Q: What does the Bethe-Salpeter equation (on r2SCAN's bands) give for KMgHF2 in P-3m1, #164?
A: The total oscillator strength of the first bright exciton is 8.99 per nm³, the height of the lowest singlet exciton above the lowest triplet is 504.2 meV, the best-polarised oscillator strength of the first bright exciton is 13.5 per nm³, the binding energy of the lowest singlet exciton by the Bethe-Salpeter equation is 1.604 eV and the height of the first bright exciton above the lowest singlet is 0.000 meV.

Q: What does the Bethe-Salpeter equation (on r2SCAN's bands) give for CuAlCl4 in P-42c?
A: The total oscillator strength of the first bright exciton is 0.41 per nm³, the height of the lowest singlet exciton above the lowest triplet is 339.8 meV, the best-polarised oscillator strength of the first bright exciton is 0.6 per nm³, the binding energy of the lowest singlet exciton by the Bethe-Salpeter equation is 1.042 eV and the height of the first bright exciton above the lowest singlet is 0.000 meV.